Calculated properties

At the HSE06 level, Ga3NPSb (P3m1, trigonal) (external pressure of 4 GPa) (remark: without LO-TO splitting) shows a top optical phonon of 606 cm⁻¹.
According to r2SCAN, Na4Be4AsP3 (I4mm, tetragonal) (external pressure of 3 GPa) has a static permittivity of 11.3.
According to MACE-MPA-0 (machine-learned potential), Ca2PdAl3 (R-3m, rhombohedral) has an energy of formation of -0.53 eV per atom.
At the HISS+SOC level, Hf3TiCN3 (Amm2, orthorhombic) shows a computed band gap of 0.00 eV.
At the r2SCAN level, MgAuSb (F-43m) (on the lattice of MgPtSb) shows a mean distance to the nearest neighbour of 2.725 Å and a mean distance from the Au site to its 8 nearest neighbours of 2.725 Å.
At the LDA level, moganite (silica) ((100)-plane biaxial strain: +3%) shows an energy relative to the unstrained cell of 2.504 meV/atom and a mean in-plane stress, positive in tension of 1.426 GPa.
According to BEEF-vdW, Rh2ZnAl (P4/mmm) has a density of states within about 0.2 eV of the Fermi level of 0.292 states/eV per atom and a mean Fermi velocity of 6.909 10⁵ m/s.
According to PBEsol+D3(BJ), Cu2HgGeS2Te2 (C2, monoclinic) has an energy of formation of -0.19 eV per atom.